First-principles data

BaCa3Te4 [Cmmm] by mBJ (remark: doubtful) -> electron effective mass m* 0.43 m0
BaCuSeF [P4/nmm] by DFT-PBEsol -> electron effective mass m* 0.43 m0
WSe2 [P-6m2] by mTASK (remark: doubtful) -> electron effective mass m* 0.46 m0
YSc3In2N6 [Amm2], -1.2% biaxial strain in the (001) plane by DFT-r2SCAN (remark: doubtful) -> electron effective mass m* 0.41 m0
CClN [I4mm] by r²SCAN+D3(BJ) (remark: doubtful) -> electron effective mass m* 1.25 m0
NaBiTi2O6 [C2/c] by optPBE-vdW (remark: doubtful) -> electron effective mass m* 3.56 m0
Sr2AlNbO6 [Fm-3m], +3.6% uniaxial strain along [111] by DFT-PBEsol -> electron effective mass m* 0.85 m0
SrSbAsO6 [P-31m] by mBJ -> electron effective mass m* 0.75 m0
C5H8F4N2O [C2/c] by r²SCAN+D3(BJ) (remark: doubtful) -> electron effective mass m* 2.79 m0
zinc-blende BeSe [F-43m], -1% biaxial strain in the (111) plane by DFT-HSE06 -> electron effective mass m* 0.33 m0
TlHgF3 [Pm-3m] by mBJ+SOC -> electron effective mass m* 0.87 m0
wolframite-type MgWO4, +0.5% biaxial strain in the (001) plane by r²SCAN+rVV10 -> electron effective mass m* 2.20 m0